Calculated properties

* asymmetric 40.5° grain boundary (5 -14 3)/(-5 -13 6) (Σ23) in fcc Cu: r²SCAN + Landauer transport (remark: this method missed its lab check) specific resistance 0.197 fΩ m², mean electron reflection probability 18.2 %, Landauer conductance per area 0.9270 ×10¹⁵ S/m²
* m-Hf0.5Zr0.5O2 (011) slab in vacuum (P21/c, 8 cation layers), interleaved Hf and Zr planes, both faces modified with 1 NH-for-O replacement(s) each per 38 Å² cell: HSE06 on r²SCAN+rVV10 geometries (remark: not checked against measurements) surface energy (mean of both faces, relative to the crystal and free NH3 and H2O at 0 K) 1.96 J/m², energy relative to the bulk monoclinic (P21/c) phase and free NH3 and H2O at 0 K 575.1 meV per cation, energy change from the bare film (per O replaced by NH, taking up NH3 and giving off H2O, negative if favorable) 0.977 eV
* bare W(110) surface, reaction MoCp2H2 → MoH(C5H5)2* + H* (MoCp2H2 = bis(cyclopentadienyl)dihydridomolybdenum) at a full inhibitor layer of aniline (bound by aniline → C6H6N* + ½ H2; 2.0 per nm²), less one molecule per cell,, 1.48 nm² supercell, gas pressure 10 Pa: transition-state theory on optB88-vdW//r²SCAN+rVV10 (remark: not checked against measurements; an unconfirmed saddle; assumes that the H is carried off; with estimated vibrations) log10 of the net rate per site in s⁻¹, ignoring competing reactions (150 °C) 4.2, log10 of the net rate per site in s⁻¹, ignoring competing reactions (250 °C) 4.2, log10 of the net rate per site in s⁻¹, ignoring competing reactions (350 °C) 4.1
* breakup of surface-bound HCOOH into adsorbed HCO and OH fragments on the (111) face of rhodium already carrying 3.0 CH2CHCH2 per square nanometer, surface cell area 1.01 nm²: rev-vdW-DF2 (remark: this method missed its lab check on clean surfaces' barriers; any barrier to entering the layer is left out) energy of the transition state relative to the gas-phase reactant -0.29 eV
* am-InGaZnO4, O atom (bonded to 2 In and 1 Ga at 1.82 to 2.12 Å), quenched structure 1, no defects: LAK on r²SCAN geometries (remark: such values missed their lab check; a learned potential made the glass) quadrupole coupling C_Q of ¹⁷O 3.64 MHz
* CH3C(CH3)C(CH3)CH3 adsorbed on Ru(10-11): RPBE//rev-vdW-DF2 (remark: the same calculation in rev-vdW-DF2 missed its lab check) adsorption energy (negative if bound) 0.26 eV, formation energy (against CH4(g) and H2(g)) 5.49 eV
* reaction [Ag(H2O)4]⁺ + C2H3O2⁻ ⇌ [Ag(C2H3O2)(H2O)2] + 2 H2O in aqueous solution, ligand, in any protonation state: acetate: ωB97M-V/SMD//B3LYP-D4 with 12 explicit outer waters (remark: this method missed its lab check; the method's mean absolute error on like measurements is 1.8 log units) log10 of the binding constant at 25 °C 0.0, standard Gibbs energy of reaction at 25 °C 0.2 kJ/mol
* α-cristobalite SiO2(101) with 4.9 NH2 per nm², band of the Hf-N stretch of N bonded to two C and Hf (mixed with the rock of CH3 bonded to C; rock of CH3 bonded to N; 2 modes per cell) at the reacting site after the step N-H* + Hf(NEtMe)4 → N-Hf(NEtMe)3* + HNEtMe, 1.6 nm² cell: rev-vdW-DF2 (remark: not checked against measurements; one of several forms of this termination; the product may have lower forms) infrared intensity (per cell, field normal to the surface) 5.6 km/mol
* isolated neutral Si–W diatomic system, most stable electronic state found, E = 0 for the dissociated atoms: scalar-relativistic LDA (remark: not checked against measurements; lacks spin-orbit coupling, which matters here) interaction energy (1.5 Å apart) 9.121 eV, interaction energy (1.6 Å apart) 4.145 eV, interaction energy (1.8 Å apart) -1.294 eV, interaction energy (2 Å apart) -3.621 eV, interaction energy (2.2 Å apart) -4.120 eV
* Si(110), with one H on each top Si atom, reaction Si-H* + GeH4 → Si-GeH3* + H2, 1.25 nm² cell, gas at 10 Pa: transition-state theory on HSE06-D3(BJ)//r²SCAN+rVV10 (remark: r2SCAN+rVV10 missed its lab check on sticking probabilities; an upper limit) log10 of the net rate per site in s⁻¹, ignoring competing reactions (150 °C) -23.8, log10 of the net rate per site in s⁻¹, ignoring competing reactions (250 °C) -18.8, log10 of the net rate per site in s⁻¹, ignoring competing reactions (350 °C) -15.4, log10 of the net rate per site in s⁻¹, ignoring competing reactions (450 °C) -12.9
* amorphous In-Ga-Zn-O (In:Ga:Zn = 1:3:6), Zn atom (bonded to 3 O; to 4 O without the defect; 2.52 Å from the defect) at an O vacancy (charge 0; the missing O was bonded to 1 Ga and 3 Zn; nearest metals Ga at 1.6 Å, Zn at 1.6 Å, Zn at 1.9 Å, Zn at 2.5 Å and Zn at 3.3 Å): DFT (r2SCAN) (remark: not checked against measurements; a learned potential made the glass; with the core hole its sign may differ) initial-state Zn 1s binding-energy shift (relative to its element's mean in the defect-free film) 0.78 eV, initial-state Zn 1s binding-energy shift (relative to the same atom without the defect) 0.75 eV
* hydroxylated β-Ga2O3(010), with 5.8 terminal OH and 5.8 bridging OH per nm², reaction O-H* + SnBr4 → O-SnBr3* + HBr (first ligand exchange), 1.37 nm² cell: RPBE//r²SCAN+rVV10 (remark: not checked against measurements) adsorption energy before reaction (negative if bound) 0.10 eV, reaction energy (from the separated reactants to the separated products) 1.08 eV, reaction energy (from the separated reactants to the separated products, at the best site found) 0.73 eV, reaction energy (from the separated reactants to the adsorbed products, before desorption) 1.23 eV, desorption energy of the gaseous product -0.15 eV
* isolated neutral Ca–La diatomic system, lowest state identified, atoms colliding head-on, vs. initial relative kinetic energy: scalar-relativistic MP2 (remark: not checked against measurements; less sure, as one determinant describes the pair poorly) distance of closest approach (at 1 eV) 2.669 Å, distance of closest approach (at 3 eV) 2.190 Å
* scandium monosilicide in Cmcm, #63, (1 1 0) surface plane, outer planes as cut: Si/Si/Sc/Sc at depths of 0.0/0.6/1.6/2.7 Å, axes: 4.0 × 9.9 × 3.7 Å: optB88-vdW//rev-vdW-DF2 (remark: not checked against measurements) surface energy (at mid-range chemical potentials) 1.90 J/m²
* the gas-phase dissociative electron attachment e⁻ + Ga(acac) → Ga⁻ + acac, acac: acetylacetonato: ωB97M-V//ωB97X-D3(BJ) (remark: not checked against measurements; an atom's spin-orbit lowering may be too small) thermochemical threshold energy at 0 K 4.11 eV
* OH-terminated amorphous HfO2 (6.7 OH nm⁻²), C atom (bonded to 3 C) of intact adsorbed benzaldehyde, coverage = 0.84/nm2: r²SCAN on r²SCAN+rVV10 geometries (remark: one small patch, and a learned potential made the glass) Bader charge of C (ground state) 0.00 e, Bader charge of C (with the core hole, counting its charge) -1.26 e, adsorbate's gain of Bader electrons with the core hole (which overstates the charge transfer) 0.14
* reaction Mo((CH3)3CN)2(N(CH3)2)2(g) + 8 CH3OH(g) → Mo(s) + 2 HN(CH3)2(g) + 8 HCHO(g) + N2(g) + 8 CH4(g): r²SCAN+rVV10//rev-vdW-DF2 (remark: this method missed its lab check, putting depositions too far uphill) electronic reaction energy 4.87 eV, reaction free energy with each gas at 1 bar (200 °C) -3.08 eV, reaction free energy with each gas at 1 bar (300 °C) -4.47 eV, reaction free energy with each gas at 1 bar (400 °C) -5.84 eV
* m-zirconium oxide, nearest-neighbor O_i–Cl_O pair, charge-state-specific ground-state geometry: hybrid DFT (HSE06) (remark: not checked against measurements) transition level above valence band (+1/-1) 2.14 eV, pressure coefficient of the transition level's height above the valence band (+1/-1) 2 meV/GPa, pressure coefficient of the transition level's depth below the conduction band (+1/-1) -5 meV/GPa
* dissociative electron attachment to gas-phase SiFBrI yielding Br⁻ and SiFI: PBE0-D3(BJ)//ωB97X-D3(BJ) (remark: not checked against measurements) thermochemical threshold energy at 0 K -0.92 eV
* La/F co-substituted polar orthorhombic Hf0.5Zr0.5O2, La at 12.5% of the cation sublattice and F at 6.25% of the anion sublattice, stress-free, single Hf14Zr14La4O60F4 special quasirandom structure, collective polarization reversal through the Pbcm intermediate with oxygen crossing the cation planes: HSE06 on r²SCAN+rVV10 geometries (remark: not checked against measurements) switching barrier 175.3 meV per formula unit
* clean InP(110) surface, etch step *In + *PH2 + HCl(g) → *In-Cl + PH3(g) (HCl turning PH2 into PH3; once the site has reacted with 2 HCl), 1.47 nm² surface cell: transition-state theory on rev-vdW-DF2//r²SCAN+rVV10 (remark: not checked against measurements; a higher saddle may lie on the way; the barrier may be largely the molecule's release from another site; the reference surface relaxed to a lower form) log10 of the rate of crossing the barrier in s⁻¹ (from the gas at 1 Torr, per free site, 25 °C) 2.4, log10 of the rate of crossing the barrier in s⁻¹ (from the gas at 1 Torr, per free site, 250 °C) 2.2, log10 of the rate of crossing the barrier in s⁻¹ (from the gas at 1 Torr, per free site, 600 °C) 2.2, log10 of the rate constant of crossing the barrier in s⁻¹ (from the adsorbed state, 25 °C) 2.6, log10 of the rate constant of crossing the barrier in s⁻¹ (from the adsorbed state, 250 °C) 7.1, log10 of the rate constant of crossing the barrier in s⁻¹ (from the adsorbed state, 600 °C) 9.5
* SiHN(C(CH3)(NCH(CH3)2))(CH(CH3)2)* decomposition to SiH* and iPr-amd* on NiSi(111) with Ni/Si termination, iPr-amd: N,N'-diisopropylacetamidinate: harmonic transition-state theory on r²SCAN+rVV10//rev-vdW-DF2 (remark: the same calculation in rev-vdW-DF2 missed its lab check on barriers; the saddle has no imaginary mode on a rigid slab) log10 of the backward rate constant in s⁻¹ (300 °C, per site at unit coverages) 0.2
* gaseous HfCl(OMe)2, name: chlorodimethoxohafnium: B2GP-PLYP-D3(BJ)//ωB97X-D3(BJ) (remark: not checked against measurements) vertical ionization energy 6.72 eV, adiabatic ionization energy 6.46 eV, vertical electron affinity 0.60 eV, adiabatic electron affinity 0.64 eV, anion vertical detachment energy 0.70 eV
* O vacancy near the interface of SiO2 on Si3N4, within non-crystalline Si3N4, 0.2 Å from interface no. 1: DFT (r2SCAN) (remark: one site in one model; shallow levels aren't counted; the carrier is trapped on other atoms nearby) stable charge with the Fermi level at the VBM of amorphous Si3N4 0.00 e, stable charge with the Fermi level at the CBM of amorphous Si3N4 -1 e